First-principles data

DFT (PBE) predicts that TaNbCo6 (Amm2) has a lattice parameter a of 4.145 Å, a b-axis length of 5.163 Å, a unit-cell edge length c of 8.944 Å, a mass density of 10.89 g/cm³, a mean nearest-neighbour (NN) spacing of 2.481 Å and an average distance from Nb to its 12 nearest neighbors of 2.590 Å.